Simulation summary

monoclinic PtNiGe₂ (Pm) (ε_biax = -1.2% in the (100) plane) was studied in r²SCAN, where its maximum distance from Ge to its first-shell neighbors equals 2.936 Å and its lattice strain perpendicular to the (100) planes equals 1.373 %.

Within PET-OMat-S (machine-learned potential), MnIn2SnO6 (R3) is found to have an atomic volume of 13 Å³/atom.